Simulation summary

According to DFT-PBEsol, Ni2FeGe (#225) has a DOS within ~0.2 eV of EF of 0.827 states/eV per atom, an average electron speed at the Fermi level of 3.358 10⁵ m/s, a spin polarization around the Fermi energy of -44.03 % and a highest spin magnetic moment among all atomic sites of 2.677 Bohr magnetons.